Computed values

orthorhombic RhMnBiSe4 (space group Imma) was studied in r2SCAN+rVV10, where its average volume per atom equals 24 A^3/atom. orthorhombic PtSnO6C (space group Pmn2_1) (spin-restricted) was studied in r2SCAN+rVV10, where its E_form equals -1.3 eV/atom. A (201) slab of tetragonal Pb3SrOSe3 (space group P4/mmm) was studied in r2SCAN+rVV10 (remark: perhaps lowered by a distortion), where its surface formation energy equals 0.2 J m-2. orthorhombic MgSc4Si2 (space group Pbcm) was studied in DFT (r2SCAN) (remark: the magnetic order is undecided), where its max. atomic moment equals 0.22 μB, its magnetic polarization J equals 0.00 T, its absolute value of the spin polarization at EF equals 0.00 % and its ferromagnetic stabilization energy relative to the lowest competing magnetic order equals -1 meV per magnetic atom. Within r2SCAN, quasi-harmonic to first order, orthorhombic TiGeO4 (space group Cmmm) is found to have a r2SCAN-calculated average linear thermal expansivity at T = 300 K of 6.4 10⁻⁶/K, a linear thermal expansivity α averaged from 300 K to 1000 K using the r2SCAN meta-GGA of 7.9 10⁻⁶/K, an average Grüneisen parameter at 300 K (r2SCAN) of 1.46 and a constant-volume thermal pressure coefficient at 300 K from the r2SCAN functional of 4.34 MPa/K. Within DFT (r2SCAN), Rb2SrBeH6 (space group C2/m) is found to have a magnetic moment per atom of 0.0 μ_B/atom. Within r2SCAN+rVV10, orthorhombic MoAl2Te4 (space group Cmcm) is found to have a ρ_calc of 4.65 g/cm³, a decomposition energy ΔEd (compound minus competing phases) of 76 meV atom⁻¹, a cohesive energy (E_coh) of 3.73 eV/atom and a density of states at the Fermi energy of 0.23 per eV per atom. monoclinic VNb3TiTe4 (space group Cm) was studied in DFT (r2SCAN), where its elastic shear modulus equals 39 GPa and its modulus of elasticity equals 97 GPa. monoclinic SbAsTe2Se (space group C2/m) was studied in DD-r2SCANH with spin-orbit coupling, where its Eg^dir − Eg (DD-r2SCANH) equals 0.17 eV. A (310) slab of tetragonal Sn2Al3Nb15 (space group P4_2/m) was studied in DFT (r2SCAN), where its surface formation energy equals 2.3 J m-2. Within DFT (r2SCAN), hexagonal Ta5B4 (space group P6/mmm) (spin-restricted) is found to have an average volume per atom of 12 A^3/atom. Within hybrid DFT (HSE06), orthorhombic Pb3CdZn2O12H6 (space group Pnc2) is found to have a calculated bandgap of 1.6 eV. Within DFT (r2SCAN), orthorhombic Rh4As3 (space group Pnma) is found to have a ρ_calc of 9.75 g/cm³, a decomposition energy ΔEd (compound minus competing phases) of 12 meV atom⁻¹, a cohesive energy (E_coh) of 4.86 eV/atom and a density of states at the Fermi energy of 0.38 per eV per atom. Within DFT (r2SCAN), tetragonal ordered Sr0.5Ca0.5S (space group I4_1/amd) is found to have a band gap change under 1% in-plane tensile strain of 33 meV. Within hybrid DFT (HSE06), tetragonal ordered YIn0.25Al0.75 (space group P4/mmm) is found to have a calculated bandgap of 0.0 eV. orthorhombic Mn2CaGeN4 (space group Cmmm) was studied in DFT (r2SCAN), where its max. atomic moment equals 3.59 μB, its magnetic polarization J equals 0.00 T, its absolute value of the spin polarization at EF equals 0.00 % and its ferromagnetic stabilization energy relative to the lowest competing magnetic order equals -65 meV per magnetic atom. monoclinic Al5Fe2Ge3 (space group Cm) was studied in DFT (r2SCAN), where its magnetic moment per atom equals 0.0 μ_B/atom. Within DFT (r2SCAN), orthorhombic MoSr2OS3 (space group Pnma) is found to have a magnetic moment per atom of 0.0 μ_B/atom. Within DFT (r2SCAN), trigonal ordered Sc0.2In0.8N (space group P3m1) is found to have an average volume per atom of 15 A^3/atom. Within DFT (r2SCAN), tetragonal MnAs (space group P4/nmm) is found to have an E_form of -0.2 eV/atom. In experiments on MnAs (kaneite, P63/mmc), the formation enthalpy is -57.3 kJ/mol, or -0.297 eV/atom (single crystal, 298.15 K). Within DFT (r2SCAN), orthorhombic Be4BP (space group Pnma) is found to have an average volume per atom of 10 A^3/atom. monoclinic Ba5C2F2 (space group Cm) was studied in DFT (r2SCAN), where its max. atomic moment equals 0.17 μB, its magnetic polarization J equals 0.02 T and its absolute value of the spin polarization at EF equals 67 %. tetragonal ScLiGeS4 (space group P4_122) was studied in G0W0 from r2SCAN, where its offset of the lowest direct bandgap above the fundamental bandgap in one-shot GW before excitonic corrections equals 0.03 eV. Within the RPA on formation and cohesion (on r2SCAN's orbitals), monoclinic Mg3Te2Se (space group Cc) is found to have an E_coh (RPA) of 3.05 eV/atom and a RPA formation energy of -1.23 eV/atom.